[rev-vdW-DF2] 3R-WS2, ε_[1-100] = +1.2%, uniaxial: strain energy = 1.646 meV/atom, axial stress under uniaxial loading (tensile positive) = 2.641 GPa
[DFT (PBEsol)] Co3PtN (space group Pm-3m), ε_biax = +1% in the (001) plane (remark: without LO-TO splitting): highest phonon wavenumber at q = 0 (without LO–TO splitting) = 610 cm^-1
[rVV10] HfTe2S (space group P21/m): softest optical mode frequency at q = 0 (negative if unstable) = 49.53 cm^-1
[r2SCAN meta-GGA] InAl2N3 (space group I-4m2), ε_biax = +0.5% in the (001) plane: strain energy = 0.368 meV/atom, half-trace of the in-plane stress tensor (compression negative) = 1.127 GPa
[DFT (PBEsol)] Ba6S5 (space group C2/m): calculated electronic band gap = 0.00 eV
[rVV10] Pd3TeS2Se3 (space group P3m1): B_0 = 62 GPa
[r2SCAN meta-GGA] CsYLuF7 (space group Amm2), on the lattice of CsLuScF7 (remark: without LO-TO splitting): highest phonon wavenumber at q = 0 (without LO–TO splitting) = 558 cm^-1
[rSCAN] AlGaSe5 (space group I-4): mean atomic volume = 25.2 Å³/atom
[DFT (PBEsol)] AuS2Br (space group C2221) (remark: doubtful: it includes the strain energy of another functional's geometry): enthalpy of formation = -0.13 eV per atom
[DFT-LDA] AlB2 (space group P6/mmm): density of electronic states g(E) within roughly 0.4 eV on either side of the Fermi level = 0.123 states/eV per atom, direction-averaged Drude plasma frequency = 9.061 eV, in-plane Drude plasma frequency = 8.428 eV, intraband plasma energy for polarisation parallel to the c axis = 10.21 eV, direction-averaged ρλ = 8.977 10⁻¹⁶ Ω m², ρλ perpendicular to the c-axis = 10.70 10⁻¹⁶ Ω m²
[HISS] Ca4MgTe5 (space group Immm), ε_biax = -1% in the (001) plane: calculated electronic band gap = 2.68 eV
[evGW0@r2SCAN] montroydite (HgO) (space group Pnma), +1% biaxial strain in the (001) plane: calculated smallest direct gap = 3.242 eV
[vdW-DF] RbCdP (space group P63/mmc): enthalpy of formation = -0.47 eV per atom
[TM] Cu2InGaSe2Te2 (space group C2) (remark: doubtful: it includes the strain energy of another functional's geometry): enthalpy of formation = -0.25 eV per atom
[HSE06 hybrid DFT] Ba2ScO3F (space group P4/nmm), [001] axis strained by -2.4%, remaining dimensions unchanged: calculated smallest direct gap = 5.320 eV, strain energy = 4.174 meV/atom, axial stress under uniaxial loading (tensile positive) = -3.478 GPa
[PET-OMAD-S (machine-learned potential)] Zr2InN (space group R3m): mean atomic volume = 17.1 Å³/atom
[HISS+SOC] Na2GeN2 (space group I4/mmm): calculated smallest direct gap = 2.167 eV
[r2SCAN meta-GGA] AuCu6Zn (space group P4/mmm): electron-phonon resistivity at 300 K = 3.6 μΩ·cm
[HSE06 hybrid DFT] TiIr2Al (space group Fm-3m): calculated electronic band gap = 0.00 eV
[DFT (PBEsol)] Sc2SiGeO7 (space group Cm), ε_biax = -2.25% in the (001) plane: mean atomic volume = 11.6 Å³/atom
[rVV10] Hf2ZrSe4Te2 (space group P3m1): mean atomic volume = 27.7 Å³/atom
[DFT-LDA] SrLaAu2P2 (space group P-3m1), ε_[11-20] = -1.2%, uniaxial: calculated electronic band gap = 0.00 eV
[DFT (PBEsol)] TiTaHfAl5 (space group P4/mmm): density of electronic states g(E) within roughly 0.2 eV on either side of the Fermi level = 0.399 states/eV per atom, Hill shear modulus = 84.00 GPa, Young's modulus (Voigt–Reuss–Hill average) = 205.2 GPa, C11 = 198.2 GPa, C12 = 114.0 GPa, C13 = 63.39 GPa
[DFT (PBEsol)] Cu2HgSnSeSTe2 (space group P1): B_0 = 59 GPa